InGaZnO4 (amorphous), O atom (bonded to 2 Ga and 1 Zn; 2.32 Å from the defect) at an O vacancy holding one H (charge -1; as H on metal; the missing O was bonded to 3 In and 1 Ga; nearest metals In at 1.6 Å, In at 1.8 Å, In at 2.2 Å, Zn at 3.5 Å and Ga at 3.6 Å) by r²SCAN (remark: not checked against measurements; a learned potential made the glass; metals trap two of the electrons, and in HSE06 such forms are almost never as stable as charge +1; without the cell's charged background, about 0.2 eV higher per unit of positive charge; with the core hole its sign may differ) => O 1s binding energy shift without final-state effects, relative to the O average in the defect-free film -0.61 eV, ΔE_B(O 1s, initial state) with respect to the same site in the defect-free cell -0.28 eV